First-principles data

compound	space group	case	theory	result
Hg0.255Mg0.745S	F-43m	random alloy	r2SCAN+rVV10	mean nearest-neighbour Hg–S distance 2.55 Å; mean nearest-neighbour Mg–S distance 2.44 Å
HgCd4O5	#87	-	r2SCAN meta-GGA	calculated Eg 0.00 eV